Calculated properties

formula & space group & system & theory & remark & ¹⁷O HFC principal value A$_{ii}$ (lowest in magnitude) [MHz] & ¹⁷O A-tensor eigenvalue of intermediate magnitude [MHz] & ¹⁷O A-tensor eigenvalue of largest magnitude [MHz] & core spin-polarisation contribution to A$_{iso}$(¹⁷O) [MHz] \\
\hline
MgO & - & V$_{\mathrm{Mg}}$–H$_{\mathrm{i}}$ center, charge +1, spin 1, about Cs symmetry, nucleus: O with 6 Mg at 2.05 to 2.14 Å, 5.9 Å from the atom with the most spin & DFT-HSE06 & HSE06, which gave the structure, may spread the hole too far & 1.80 & 1.82 & -6.10 & 2.12 \\
alpha-Al$_2$O$_3$ & R$\bar{3}$c & point defect O$_{\mathrm{i}}$, charge +1, spin 1/2, about C1 symmetry, nucleus: O with 4 Al at 1.88 to 1.94 Å, 2.3 Å from the atom with the most spin & DFT-HSE06 & - & -0.65 & -0.67 & -19.7 & 4.85 \\
monoclinic HfO$_2$ & - & point defect Si$_{\mathrm{Hf}}$, charge -1, spin 1/2, about C1 symmetry, nucleus: O with 1 Si at 1.70 Å and 2 Hf at 2.13 Å, 1.7 Å from the atom with the most spin & DFT-HSE06 & - & -23.0 & -23.6 & -46.9 & 5.66 \\
rutile TiO$_2$ & - & point defect Ga$_{\mathrm{Ti}}$, charge +1, spin 1, about Cs symmetry, nucleus: O with 3 Ti at 1.93 to 2.00 Å, 2.75 Å from the atom with the most spin, mean of 4 alike & DFT-HSE06 & - & 0.18 & 0.23 & -5.11 & 1.37 \\
InGaZnO$_4$ & P2/m & point defect Zn$_{\mathrm{In}}$, Ga and Zn ordered in rows, charge 0, spin 1/2, on the In site with 6 O at a mean 2.19 Å, about C2h symmetry, nucleus: O with 1 Ga at 1.90 Å and 2 In at 2.16 Å, 2.82 Å from the atom with the most spin, mean of 2 alike & DFT-HSE06 & - & 5.51 & 5.55 & 6.23 & -0.49 \\
α-quartz SiO2 & P3221 & As on Si's site next to a vacancy of O, charge 0, spin 1/2, about C1 symmetry, nucleus: O with 1 Si at 1.62 Å and 1 As at 1.78 Å, 3.91 Å from the atom with the most spin & DFT-HSE06 & - & -10.8 & -12.9 & -21.5 & 1.17 \\
monoclinic ZrO2 & P21/c & Cu on Zr's site, charge -2, spin 1/2, about C1 symmetry, nucleus: O with 4 Zr at 2.14 to 2.26 Å, 4.41 Å from the atom with the most spin & DFT-HSE06 & - & -1.06 & -1.08 & -3.46 & 0.54 \\
rutile GeO$_2$ & P4$_2$/mnm & V$_{\mathrm{Ge}}$–H$_{\mathrm{i}}$ center, charge -2, spin 1/2, about Cs symmetry, nucleus: O with 2 Ge at 1.91 to 1.92 Å, with the most spin & DFT-HSE06 & - & 79.9 & 82.8 & -317 & 114 \\
Si$_2$N$_2$O & Cmc2$_1$ & O$_{\mathrm{N}}$–V$_{\mathrm{Si}}$ center, charge 0, spin 1/2, about C1 symmetry, nucleus: O with 2 Si at 1.62 to 1.64 Å, 3.56 Å from the atom with the most spin & DFT-HSE06 & - & -14.9 & -14.9 & -22.9 & 1.68 \\
HfSiO4 & I41/amd & Ge on Hf's site, charge -1, spin 1/2, about C2v symmetry, nucleus: O with 1 Si at 1.60 Å and 1 Hf at 2.01 Å, 2.64 Å from the atom with the most spin, mean of 2 alike & DFT-HSE06 & this charge is never the stable one & -5.88 & -5.88 & -18.5 & 3.08 \\
β-Ga$_2$O$_3$ & - & C$_{\mathrm{O}}$–F$_{\mathrm{O}}$ center, charge 0, spin 1/2, on the O site with 3 Ga at a mean 1.91 Å and the O site with 3 Ga at a mean 1.87 Å, about C1 symmetry, nucleus: O with 3 Ga at 1.87 to 1.93 Å, 3.04 Å from the atom with the most spin & DFT-HSE06 & this charge is never the stable one & -3.71 & -3.88 & -10.6 & 1.53 \\
bixbyite In$_2$O$_3$ & - & point defect Cu$_{\mathrm{In}}$, charge +1, spin 3/2, on the In site with 6 O at a mean 2.18 Å, about C1 symmetry, nucleus: O with 1 Cu at 2.08 Å and 3 In at 2.16 to 2.22 Å, 2.08 Å from the atom with the most spin & DFT-HSE06 & the ground state is unsure & -5.33 & -5.68 & -32.1 & 7.25 \\
rutile SnO$_2$ & - & N$_{\mathrm{O}}$–V$_{\mathrm{O}}$ center, charge +2, spin 1/2, about C2v symmetry, nucleus: O with 3 Sn at 1.96 to 2.06 Å, 3.32 Å from the atom with the most spin, mean of 2 alike & DFT-HSE06 & - & 0.67 & 0.77 & 1.01 & -0.24 \\
wurtzite ZnO & P63mc & Sn on Zn's site next to a vacancy of Zn, charge +2, spin 1, about Cs symmetry, nucleus: O with 4 Zn at 1.95 to 1.99 Å, 3.02 Å from the atom with the most spin, mean of 2 alike & DFT-HSE06 & - & 0.84 & 0.91 & -7.84 & 2.40 \\
HfZrO4 & Pc & vacancy of O next to a vacancy of Zr, polar orthorhombic phase, Hf and Zr in alternate (001) planes, charge -3, spin 1/2, on the O site with 1 Hf and 2 Zr at a mean 2.11 Å, about C1 symmetry, nucleus: O with 2 Hf at 2.13 to 2.22 Å and 2 Zr at 2.13 to 2.26 Å, 5.59 Å from the atom with the most spin & DFT-HSE06 & - & -12.1 & -12.2 & -15.4 & 0.49 \\